formula & system & method & remark & result \\
\hline
the Σ9 (5 5 11)/(1 1 13)[1-10] asymmetric tilt grain boundary in fcc Rh & - & GGA-PBEsol & the same calculation in r2SCAN missed its lab check; may depend on the cell's size & σ$_{GB}$ (grain boundary energy) 1.295 J/m2 \\
the gas-phase dissociative ionization e⁻ + Ti(NMe2)2(OH) → Ti(NMe2)(OH)⁺ + NMe2 + 2 e⁻ & - & B2GP-PLYP-D3(BJ)//ωB97X-D3(BJ) & not checked against measurements & 0 K thermochemical threshold energy 9.71 eV \\
fragmentation of gaseous Si(SiH$_3$)F$_2$ into SiF$_2$ and SiH$_3$⁻ upon electron capture & - & CCSD(T)//ωB97X-D3(BJ) & not checked against measurements & 0 K thermochemical threshold energy -0.23 eV \\
a free-standing (111) film of 3 cation layers cut from polar orthorhombic (Pca21) ZrO2 & polar axis c, 1×2 cell, with 1 × (O²⁻ added on the positive face and O²⁻ taken off on the negative face) per 92 Å² cell & r2SCAN+rVV10 & the same calculation in HSE06 missed its lab check; the k-mesh can miss a band edge & ionisation energy from the bulk band edge (polarisation's positive face) 7.23 eV; IE from the bulk valence band edge (P⁻ face) 7.11 eV \\
a-InGaZnO (In:Ga:Zn = 1:1:2) & O atom (bonded to 1 In and 2 Ga; to 1 In, 1 Ga and 1 Zn without the defect; 3.60 Å from the defect) at an O vacancy (charge +2; the missing O was bonded to 2 Ga and 1 Zn; nearest metals Ga at 1.7 Å, Zn at 1.9 Å, Ga at 1.9 Å, Zn at 3.3 Å and In at 3.3 Å) & HSE06 on r2SCAN geometries & such values missed their lab check; a learned potential made the glass; the structure isn't a minimum in HSE06; includes a lasting rearrangement of the glass & nuclear quadrupole coupling constant C_Q of ¹⁷O 3.68 MHz \\
MeOH adsorbed on bare θ-TaN(0001), ending in Ta & coverage 1.12 × 10¹⁴ cm⁻², molecular state & rev-vdW-DF2 & the surface is metastable, as it has a lower form; at best metastable, as a reacted form is lower in r2SCAN+rVV10 & shortest bond from adsorbate O to surface Ta 2.21 angstrom \\
dissociative attachment of an electron to the isolated 1:1 pyridine adduct of CuCl to give the CuCl⁻ anion and free pyridine & py: pyridine & ωB97M-V//ωB97X-D3(BJ) & not checked against measurements & 0 K thermochemical threshold energy 0.56 eV \\
clean AlN(11-20) & reaction InCH3(g) → InCH3* (adsorption of a growth species), 1.07 nm² cell & r2SCAN+rVV10 & charges from the smooth valence density & Bader charge of the adsorbed In atom 0.54 e; Bader charge of the adsorbed C atom -0.80 e \\